Formula & Symmetry & Case & Functional & Remark & Result \\
\hline
Ti4NbN5 & I4/m, no. 87 & - & r2SCAN & - & cell volume per atom 9.8 A^3/atom \\
BaSrSn & Pnma & (001) surface & r2SCAN & on (001), N next to Ba and Sr, H to Ba, Sn and Sr & adsorption energy ΔE_ads of NH3 dissociated into neighboring fragments, calculated with r2SCAN -1.41 eV \\